Calculated properties

r2SCAN+rVV10 run on β-Si3N4(0001) with 6.0 NH2 and 6.0 NH per nm², gain peak (mostly the scissor of NH2 bonded to Si; the lower in wavenumber of 2 such) in the infrared difference spectrum (after less before, reacting groups only, field normal to the surface, 20 cm-1 line width) of the step N-H* + HfBr4 → N-HfBr3* + HBr, 1.5 nm² cell (remark: not checked against measurements; the product may have lower forms) finished: integrated absorption intensity A gained per cell, as for one IR line of equal height = 36 km/mol
r2SCAN+rVV10 run on α-cristobalite SiO2(101) with a single-silanol density of 4.9 nm⁻², gain peak (mostly the O-H stretch of hydrogen-bonded OH bonded to Si; the lower in wavenumber of 2 such) in the infrared difference spectrum (after less before, reacting groups only, field normal to the surface, 20 cm-1 line width) of the step O-SiMe3* + SiH2(NEt2)2 → O-SiH2(NEt2)* + SiMe3(NEt2) (earlier: SiMe3(NMe2) binds at O-H and loses NMe2 as HNMe2), 1.6 nm² cell (remark: not checked against measurements; the product may have lower forms) finished: integrated absorption intensity A gained per cell, as for one IR line of equal height = 610 km/mol
r2SCAN+rVV10 run on clean (110) surface of tungsten, gain peak (mostly the C-C stretch of CH bonded to two C and Ru) in the infrared difference spectrum (after less before, reacting groups only, field normal to the surface, 20 cm-1 line width) of the step RuCp2 → Ru(C5H5)* + C5H5*, 1.1 nm² cell (remark: not checked against measurements; the product may have lower forms) finished: integrated absorption intensity A gained per cell, as for one IR line of equal height = 1.8 km/mol
r2SCAN+rVV10 run on bare AlN(10-10) surface with no adsorbates, gain peak (mostly the rock of CH3 bonded to N; the highest in wavenumber of 3 such) in the infrared difference spectrum (after less before, reacting groups only, field normal to the surface, 20 cm-1 line width) of the step Hf(NMe2)4 → Hf(NMe2)3* + NMe2*, 0.9 nm² cell (remark: not checked against measurements; the product may have lower forms) finished: integrated absorption intensity A gained per cell, as for one IR line of equal height = 26 km/mol